Simulation summary

When gaseous SbH(iPr)2 (name: hydridodiisopropylantimony) is calculated with ωB97M-V without VV10//ωB97X-D3(BJ), the dipole moment is 1.03 D.
We ran ωB97X-D3(BJ) on gaseous ReClF5 and found that its dipole moment is 1.09 D.
When gaseous Ta((CH3)3CNH)I4 is calculated with ωB97X-D3(BJ), the dipole moment is 4.58 D.
When gaseous Ni(allyl)(hfac) (name: (allyl)(hexafluoroacetylacetonato)nickel) is calculated with ωB97M-V without VV10//ωB97X-D3(BJ), the dipole moment is 2.87 D.